Simulation summary

With BEEF-vdW, we obtain for N [P6$_3$/mmc, No. 194] (+4.5% uniaxial strain along [11-20], other dimensions held) a total energy per atom referenced to zero strain of -0.160 meV atom⁻¹ and a uniaxial normal stress (compression negative) of 0.256 GPa.
With GGA-PBEsol, we obtain for CaBeZn$_2$O$_4$ [I-42m, No. 121] a harmonic average of the effective mass of holes over crystal directions of 0.810 m0, a shear modulus (VRH average) of 39.78 GPa, an E$_{VRH}$ of 106.1 GPa, a c$_{11}$ of 276.8 GPa and a c$_{12}$ of 109.5 GPa.
Calculations on LiRhS$_2$ [P-3m1, No. 164] with GGA-PBEsol (remark: doubtful) yield an average ε$_∞$ of 14.75 and a polarization-averaged long-wavelength refractive index of 3.841.
With r2SCAN+D3(BJ)-ATM, we obtain for K2CdSnS4 [I-4] an electron effective mass of 0.37 m0.
With DFT-LDA, we obtain for SiTe2 [C2/c] an ω$_{max}$(Γ) of the simulation cell of 406.4 cm-1.
Calculations on half-Heusler HfPtGe (+2.4% biaxial strain in the (111) plane) with HSE yield a computed minimum vertical band gap of 1.530 eV.
Calculations on CsLiSnBr$_5$Cl [P1, No. 1] with HSE yield a volume per atom of 38 Å³/atom.
With GGA-PBEsol, we obtain for Ru$_2$Si$_3$ [I4/mmm, No. 139] a formation energy from the elements of -0.5 eV atom⁻¹.
With GGA-PBEsol, we obtain for TiCu$_2$ [Cmcm, No. 63] a density of states within about 0.4 eV of the Fermi energy of 0.590 states/eV per atom.
With GGA-PBEsol, we obtain for Al$_4$P$_3$As [R3m, No. 160] (-1.5% biaxial strain in the (0001) plane) a volume per atom of 21 Å³/atom.
With DFT-LDA, we obtain for In$_3$GaSbPAs$_2$ [Cm, No. 8] a lowest optical-branch frequency at the BZ center (negative for an imaginary mode) of 36.04 cm-1.
With vdW-DF3-opt1, we obtain for TaNiSi [F-43m, No. 216] a density of states within about 0.2 eV of the Fermi energy of 0.760 states/eV per atom and a ⟨v$_F$⟩ of 3.720 10⁵ m/s.
With MS1, we obtain for YScO2H2 [P-4m2] an electron effective mass of 0.88 m0.
With GGA-PBEsol, we obtain for Cd$_8$S$_7$O [P3m1, No. 156] an isotropic average of the lattice thermal conductivity tensor at room temperature of 7.016 W/m-K, a lattice thermal conductivity κ$_⊥$ (normal to c) at room temperature of 6.979 W/m-K, a lattice thermal conductivity κ$_L$ along c at room temperature of 7.091 W/m-K and an average κ$_L$ at room temperature (isotopically pure) of 7.197 W/m-K.
Calculations on WRu$_3$N$_4$ [Pmm2, No. 25] with MACE-MPA-0 (machine-learned potential) yield a lowest optical-branch frequency at the BZ center (negative for an imaginary mode) of 15.53 cm-1.
Calculations on InGeO$_3$ [P-31m, No. 162] with PBE0-1/3 yield a compression modulus of 125 GPa.
Calculations on CaMg$_5$As$_4$ [P-3m1, No. 164] with GGA-PBEsol yield a volume per atom of 22 Å³/atom.
With BEEF-vdW, we obtain for CaC$_4$O$_4$ [I4$_1$/amd, No. 141] a volume per atom of 14 Å³/atom.
With r2SCAN+SOC, we obtain for hexagonal TiB$_2$ (remark: doubtful) a Drude plasma energy ħω_p along the c axis of 3.514 eV.
With GGA-PBEsol, we obtain for Zr$_6$Al$_2$P [P-62m, No. 189] a computed band gap E$_g$ of 0.0 eV.
Calculations on ScAgSn$_2$ [P4/mmm, No. 123] with GGA-PBEsol yield a c$_{33}$ of 127.7 GPa, a c$_{44}$ of 22.27 GPa, an intraband plasma frequency ω$_p$ (isotropic average) of 5.448 eV, a basal-plane Drude plasma energy ħω_p of 5.100 eV, a Drude plasma energy ħω_p along the c axis of 6.085 eV and a ρ × λ (directional average) of 12.24 10⁻¹⁶ Ω m².
With HISS, we obtain for Al5N4As [Imm2] a volume per atom of 12 Å³/atom.
With r²SCAN, we obtain for Ga$_2$S$_2$Te [I4$_1$md, No. 109] (+3% uniaxial strain along [100], other dimensions held) a total energy per atom referenced to zero strain of 4.701 meV atom⁻¹ and a uniaxial normal stress (compression negative) of 1.894 GPa.
Calculations on ScRhAu$_2$ [P4/mmm, No. 123] with r²SCAN yield a length of lattice vector a of 3.958 Å, a c of 4.222 Å, a ρ of 13.60 g/cm3 and an average nearest-neighbor distance of 2.799 Å.